{"compound": "BaSrAl", "space_group": "Cmcm", "method": "DFT-r2SCAN", "computed electronic band gap [eV]": 0.00}
{"compound": "RbNa2CrH6", "space_group": "Pnnm", "method": "DFT-HSE06", "computed electronic band gap [eV]": 4.00}
{"compound": "HfPoSe4", "space_group": "P2/m", "method": "DFT-HSE06", "computed electronic band gap [eV]": 1.70}
{"compound": "cubic ZrFeIrIn", "space_group": "F-43m", "method": "DFT-HSE06", "computed electronic band gap [eV]": 0.00}